Crystal  Space group  System  Functional  Remark  Result
ditantalum carbide  #164  Pd dissolved, rich limits from the elemental reference phases or the onset of spontaneous vacancy formation, neglecting secondary compound phases  DFT (r2SCAN)  not checked against measurements  equilibrium activation energy of diffusion as an interstitial, from its most stable site (Ta-rich) 6.51 eV; equilibrium activation energy of diffusion as an interstitial, from its most stable site (C-rich) 7.61 eV
rhodium monosilicide  #62  Be dissolved, rich limits from the elemental reference phases or the onset of spontaneous vacancy formation, neglecting secondary compound phases  RPBE on r2SCAN geometries  not checked against measurements  equilibrium activation energy of diffusion as an interstitial, from its most stable site (Rh-rich) 2.36 eV; equilibrium activation energy of diffusion as an interstitial, from its most stable site (Si-rich) 1.57 eV